Computed values

At the r2SCAN meta-GGA level, the (100) surface of Ba4SbI5 [C2/m] (10.1 Å film) shows a surface formation energy of 0.10 J m⁻².

At the r2SCAN meta-GGA level, GaSc2N3 [No. 44] shows a cell volume per atom of 13.5 Å^3/atom.

At the DFT (PBEsol) level, a Mo dopant on a Ta site (Mo_Ta) (next to 4 Nb and 4 Ta) in Ta3Nb2 [No. 139] (substituted fraction x = 1/15) shows a density of states within about 0.4 eV of the Fermi energy of 1.301 states/eV per atom.

According to HSE03, the (10-10) facet of YCuPb [No. 186] (slab thickness = 15.8 Å) (remark: doubtful: it includes the strain energy of another functional's geometry) has a surface formation energy of 1.33 J m⁻².

According to r2SCAN meta-GGA, Rh5Al [No. 65] has a cell volume per atom of 13.7 Å^3/atom.

At the r2SCAN+rVV10 level, Pb substituting for Ge (site 1 of 3) in HfCo6Ge4Si2 [P312] (1 in 12) (remark: doubtful: the cells may differ in a second way, such as a distortion that only some of them made, so their differences needn't come from the stated change) shows a density of states within about 0.4 eV of the Fermi energy of 0.536 states/eV per atom.

At the HSE03 level, the (10-11) surface of Sc4HfN4 [R-3m] (5.5 Å film) shows a density of states within about 0.2 eV of the Fermi energy of 0.585 states/eV per atom.

According to HSE06 hybrid DFT, the (11-20) facet of Sc2SiS [No. 166] (slab thickness = 7.4 Å) (remark: doubtful: this k-mesh is coarse for a metal) has a WF of 4.01 eV.